With r²SCAN, we obtain for ZrLuCN (P4/mmm, No. 123) a magnetization M of 0.0 μ_B/atom.
With DFT (HSE06), we obtain for rock-salt MnO (Fm-3m) an Eg (HSE06 starting point for G₀W₀) of 2.89 eV.
Calculations on TaTe2Br6 (P-1, No. 2) with HSE yield a calculated energy band gap of 1.3 eV.
With PBE0, we obtain for Al2CuCl7 (Cc, No. 9) an Eg^PBE0 of 5.61 eV.